Simulation summary

| Crystal | Space group | Case | Functional | Remark | Result |
|---|---|---|---|---|---|
| monoclinic VMn₂ | C2/m, monoclinic | - | r²SCAN | doubtful | density of states N(E) averaged over approximately E_F ± 0.2 eV 0.569 states/eV per atom; spin polarisation of the electronic states near the Fermi level -20.65 %; largest local magnetic moment (spin contribution) 3.485 Bohr magnetons |
| orthorhombic La₂Pt₂Hg | Immm, orthorhombic | - | HSE | - | density of states N(E) averaged over approximately E_F ± 0.2 eV 0.400 states/eV per atom; VRH shear modulus G 29.57 GPa; isotropic Young's modulus in the Voigt–Reuss–Hill (VRH) scheme 79.94 GPa; Poisson's ratio (Voigt–Reuss–Hill average) 0.352; polycrystalline longitudinal sound velocity 3.283 km/s; transverse elastic wave velocity in the polycrystal 1.570 km/s |
| hexagonal Y₃Ir₂CuAl₃ | P6̄2m, hexagonal | - | HISS | - | density of states N(E) averaged over approximately E_F ± 0.2 eV 0.413 states/eV per atom |
| hexagonal barium disilicide (BaSi₂) | P6/mmm, hexagonal | -0.5% [112̄0] uniaxial strain | AM05 | - | density of states N(E) averaged over approximately E_F ± 0.2 eV 0.582 states/eV per atom; average v_F 5.528 10⁵ m/s; elastic strain energy 0.058 meV per atom; uniaxial stress σ (positive in tension) -0.216 GPa |
| tetragonal Fe₃Zn | P4/mmm, tetragonal | - | GGA-PBEsol | doubtful: it relaxed to a cell whose proportions differ from the given one's by over 8% | density of states N(E) averaged over approximately E_F ± 0.2 eV 0.925 states/eV per atom; average v_F 2.714 10⁵ m/s; spin polarisation of the electronic states near the Fermi level 3.55 %; largest local magnetic moment (spin contribution) 1.795 Bohr magnetons |
| hexagonal Ni₂Co₃Pd | P6̄m2, hexagonal | -1.5% (112̄0) biaxial strain, out-of-plane dimension fixed | vdW-DF-C09 | - | density of states N(E) averaged over approximately E_F ± 0.2 eV 1.046 states/eV per atom; spin polarisation of the electronic states near the Fermi level -69.68 %; largest local magnetic moment (spin contribution) 1.731 Bohr magnetons |
| tetragonal AgZr₃ | I4/mmm, tetragonal | in the unit cell of MgZr₃ | HISS | - | density of states N(E) averaged over approximately E_F ± 0.2 eV 1.026 states/eV per atom; average v_F 2.993 10⁵ m/s |
| TlInS | Cmcm | - | LDA | - | density of states N(E) averaged over approximately E_F ± 0.2 eV 0.198 states/eV per atom |